Task: estimate the PBEsol ΔSCF on r²SCAN+rVV10 geometries result for a surface Zn atom (bonded to 3 O, and to N of the adsorbate; 1.1 Å below the adsorbate-free surface's top heavy atom; one of 2 alike) beside the adsorbed product of the step O-H* + ZrCp(NMe2)3 → O-Zr(C5H5)(NMe2)2* + HNMe2 on hydroxylated wz-ZnO(0001) (5.6 μ-OH nm⁻²) (coverage 0.92 per nm²) (remark: its lab check passed, but had no case like this; the slab has an unscreened polarization field; the slab's own field lowers the top's lines by roughly 0.2 eV against the substrate's; its calibration, in a metal, may not carry over; the product may have lower forms).
Answer: Zn 2p3/2 binding energy (referenced to the vacuum level of the adsorbate-free surface, calibrated to one measured line) 1024.09 eV